Simulation summary

GGA-PBEsol run on Nb2AsP (space group Pmc21) finished: mean atomic volume = 16.7 Å3/atom
r2SCAN+D3(BJ) run on KSrHgBi (space group F4̄3m, cubic) finished: mean atomic volume = 33.5 Å3/atom